Computed values

crystal & space group & method & result \\
\hline
erbium iridium germanide ErIrGe2 & Immm & r²SCAN & mean atoms-in-molecules (AIM) charge on Er 1.68 e; mean atoms-in-molecules (AIM) charge on Ir -1.41 e; mean atoms-in-molecules (AIM) charge on Ge -0.14 e \\
As2Se3 & C2/m & r²SCAN+rVV10 & mean atoms-in-molecules (AIM) charge on As 0.59 e; mean atoms-in-molecules (AIM) charge on Se -0.39 e \\
intermetallic Pd3AgZn4 & Pmmm & r²SCAN & mean atoms-in-molecules (AIM) charge on Pd -0.50 e; mean atoms-in-molecules (AIM) charge on Ag -0.24 e; mean atoms-in-molecules (AIM) charge on Zn 0.44 e \\
intermetallic Y2Ni2Pt5Zn & P4/mbm & r²SCAN & mean atoms-in-molecules (AIM) charge on Y 1.81 e; mean atoms-in-molecules (AIM) charge on Ni -0.03 e; mean atoms-in-molecules (AIM) charge on Pt -0.81 e; mean atoms-in-molecules (AIM) charge on Zn 0.50 e \\
strontium calcium palladium antimonide Sr2CaPd4Sb3 & P-4m2 & r²SCAN & mean atoms-in-molecules (AIM) charge on Sr 1.42 e; mean atoms-in-molecules (AIM) charge on Ca 1.32 e; mean atoms-in-molecules (AIM) charge on Pd -0.79 e; mean atoms-in-molecules (AIM) charge on Sb -0.34 e \\
niobium iron germanide Nb2Fe3Ge & R-3m & r²SCAN & mean atoms-in-molecules (AIM) charge on Nb 0.83 e; mean atoms-in-molecules (AIM) charge on Fe -0.29 e; mean atoms-in-molecules (AIM) charge on Ge -0.78 e \\
yttrium zinc aluminum silicide Y3ZnAl3Si2 & P-62m & r²SCAN & mean atoms-in-molecules (AIM) charge on Y 1.53 e; mean atoms-in-molecules (AIM) charge on Zn -1.41 e; mean atoms-in-molecules (AIM) charge on Al 0.48 e; mean atoms-in-molecules (AIM) charge on Si -2.31 e \\
lanthanum yttrium aluminum oxide La7YAl8O24 & Pm-3m & r²SCAN & mean atoms-in-molecules (AIM) charge on La 2.15 e; mean atoms-in-molecules (AIM) charge on Y 2.27 e; mean atoms-in-molecules (AIM) charge on Al 2.60 e; mean atoms-in-molecules (AIM) charge on O -1.59 e \\